Simulation summary

## α-cristobalite SiO2(101) with 4.9 Si-CH3 per nm², O atom (in O2; bonded to O, and to Si of the surface) of reacted O2 (turned into CH3O2 (with CH3 from the slab, on Si)), coverage 0.61 per nm²
PBEsol ΔSCF on r2SCAN+rVV10 geometries results
remark: its lab check passed, but had no case like this; other products may be lower
O 1s binding energy (referenced to the vacuum level of the adsorbate-free surface, calibrated to one measured line): 537.98 eV
oxygen 1s core-electron binding energy shift (ΔCEBE) from the same level in the substrate: 1.18 eV

## F-terminated Si(100)-(2×1) (one F per dimer atom), O atom (bonded to Mo) of intact adsorbed MoO2Cl2, adsorbate coverage of 0.85 per nm²
r2SCAN ΔSCF on r2SCAN+rVV10 geometries results
remark: its lab check passed, but had no case like this; a bond of the surface opens; less sure, as electrons probably drifted into a level that the hole pulls down
O 1s binding energy (referenced to the vacuum level of the adsorbate-free surface, calibrated to one measured line): 537.12 eV

## amorphous HfO₂ film with TaN(001) top and bottom electrodes, O atom (bonded to 3 Hf at 2.07 to 2.21 Å; 4.2 Å into the amorphous HfO2 from the electrode's outer plane) in a stack
PBEsol ΔSCF on r2SCAN geometries results
remark: atoms' shifts narrowly missed their lab check; one small model of the interface; the oxide's binding energies are probably too high
O 1s BE (vs. E_F, calibrated to one measured line): 531.53 eV

## hydroxylated monoclinic HfO2(-111), with 2.3 terminal OH and 2.3 bridging OH per nm², surface O atom (bonded to 2 Hf, and to C of the adsorbate; 0.7 Å below the adsorbate-free surface's top heavy atom) beside intact adsorbed W(CO)6, coverage 0.76 per nm²
PBEsol ΔSCF on r2SCAN+rVV10 geometries results
remark: its lab check passed, but had no case like this; a bond of the surface opens
O 1s binding energy (referenced to the vacuum level of the adsorbate-free surface, calibrated to one measured line): 536.79 eV
oxygen 1s core-electron binding energy shift (ΔCEBE) from the same level in the substrate: 1.44 eV

## pristine am-InGaZnO₄ surface, O atom (in HO2; bonded to H and O, and to Zn of the surface) of reacted H2O2 (split into HO2 (on Zn) and H (on O)), adsorbate coverage of 0.86 per nm²
HSE06 ΔSCF on r2SCAN+rVV10 geometries results
remark: its lab check passed, but had no case like this; one small patch, and a learned potential made the glass; other products may be lower; less sure, as electrons probably drifted into a level that the hole pulls down
O 1s binding energy (referenced to the vacuum level of the adsorbate-free surface, calibrated to one measured line): 540.19 eV
oxygen 1s core-electron binding energy shift (ΔCEBE) from the same level in the substrate: 4.14 eV

## hydroxylated α-Al₂O₃(0001) surface with 15.3 bridging OH groups per nm², surface O atom (bonded to H and 2 Al, and to Al of the adsorbate; donating 2 H bonds to O; level with the adsorbate-free surface's top heavy atom) beside intact adsorbed AlMe, adsorbate coverage of 0.73 per nm²
PBEsol ΔSCF on r2SCAN+rVV10 geometries results
remark: its lab check passed, but had no case like this; at best metastable, as a reacted form is lower; a bond of the surface opens
O 1s binding energy (referenced to the vacuum level of the adsorbate-free surface, calibrated to one measured line): 535.70 eV
oxygen 1s core-electron binding energy shift (ΔCEBE) from the same level in the substrate: 1.36 eV

## Ir(111), with a quarter layer of O in fcc hollows (2×2), O atom (bonded to C; one of 4 alike) of intact adsorbed Mo(CO)6, coverage 0.98 per nm²
PBEsol ΔSCF on r2SCAN+rVV10 geometries results
remark: its lab check passed, but had no case like this; partly dissociated, with a bond stretched by over 18%; at best metastable, as a reacted form is lower; a bond of the surface opens
O 1s BE (vs. E_F, one-point calibration to experiment): 532.52 eV

## pristine ruthenium (0001) substrate, O atom (in C4O4W; bonded to C, and to Ru of the surface; one of 2 alike) of the adsorbed product of the step W(CO)5* → W(CO)4* + CO* (earlier: W(CO)6 dissociates at its bond to CO), adsorbate coverage of 0.99 per nm²
RPBE ΔSCF on r2SCAN+rVV10 geometries results
remark: its lab check passed, but had no case like this; the product may have lower forms
O 1s BE (vs. E_F, one-point calibration to experiment): 531.00 eV